Task: estimate the transition-state theory on rev-vdW-DF2//r²SCAN+rVV10 result for the reaction Si3H8(g) → Si2H5* + SiH3* (dissociative adsorption) at two neighbouring rebonded atoms at a step's foot (bare Si and bare Si) on otherwise H-terminated Si(001)-(2×1) with rebonded SB steps (4.73 nm² surface cell) (remark: r2SCAN+rVV10 missed its lab check on barriers; a barrierless path may exist).
Answer: log10 of the gas-surface reaction rate in s⁻¹ per free site at a reactant gas pressure of 1 Torr and 400 °C 4.4, log10 of the gas-surface reaction rate in s⁻¹ per free site at a reactant gas pressure of 1 Torr and 600 °C 3.6, log10 of the gas-surface reaction rate in s⁻¹ per free site at a reactant gas pressure of 1 Torr and 800 °C 3.2, log10 of the gas-surface reaction rate in s⁻¹ per free site at a reactant gas pressure of 1 Torr and 1000 °C 3.0, log10[k(400 °C)/s⁻¹], starting from the adsorbed state 11.6 and log10[k(600 °C)/s⁻¹], starting from the adsorbed state 11.7